{"formula": "RuCo₂", "sg": "P3̄m1, trigonal", "case": "keeping the RuIr₂ lattice", "xc": "DFT (PBE)", "mean nearest-neighbor separation [Å]": 2.675, "Co-site bond length averaged over the 12 nearest neighbours [Å]": 2.711}